DFT results

At the rev-vdW-DF2 level, NH3 on θ-CuAl2(101), Al/Cu termination shows a ΔE_ZPE upon adsorption of 0.09 eV, a sum of net atomic Bader charges over the adsorbate of -0.08 e, a ΔΦ upon adsorption (1 adsorbate per 1.41 nm²) of -0.62 eV and a highest harmonic wavenumber of the adsorbate of 3406 1/cm.